Formula  Space group  Case  Functional  Remark  Electron work function [eV]
trigonal Ge2S5SbSc  P3m1  atomically thin sheet, 2 layers  DFT (LDA)  doubtful  6.61
GeSe  -  neutral Ge vacancy in a sheet, 36-atom cell  DFT (PBEsol)  -  4.93
Heusler GaLiPd2  Fm-3m  (110) surface, 8.4 Å film  DFT (LDA)  -  4.20
NiAs-type chromium monoantimonide  -  (10-10) surface, 6.8 Å film  DFT (LDA)  -  4.97
cubic NiPV  F-43m  (110) surface, 7.6 Å film  DFT (PBEsol)  -  4.55
tetragonal CuO2Sn  P4mm  atomically thin sheet, 3 layers  PBE+D3(BJ)  doubtful  5.13
monoclinic TiW  P21/m  (001) surface, 20.5 Å film  DFT (PBE)  -  2.73
monoclinic AlN5Sc4  C2/m  (100) surface, 4.5 Å film  optB88-vdW  -  3.29